DFT results

compound  space group  method  result  experimental value
seifertite (silica)  -  DFT-r2SCAN  density ρ 4.34 g/cm³; energy above the lowest-energy combination of other phases 205 meV/atom; cohesive energy 6.24 eV atom⁻¹  density 4.294 g/cm³ (seifertite); SiO2 (α): cohesive energy 1851 kJ/mol (0 K, from formation enthalpies)
Gd1 In7 S1 Se19  P2₁  DFT-r2SCAN  density ρ 4.85 g/cm³; energy above the lowest-energy combination of other phases 75 meV/atom; cohesive energy 3.13 eV atom⁻¹  -
CsPd15BS2  P1  DFT-r2SCAN  density ρ 8.78 g/cm³; energy above the lowest-energy combination of other phases 64 meV/atom; cohesive energy 4.13 eV atom⁻¹; density of states at the Fermi level 0.80 per eV per atom  -
Cl1 F35 H1 P7  Amm2  r2SCAN+rVV10  density ρ 2.56 g/cm³; energy above the lowest-energy combination of other phases 8 meV/atom; cohesive energy 4.07 eV atom⁻¹  -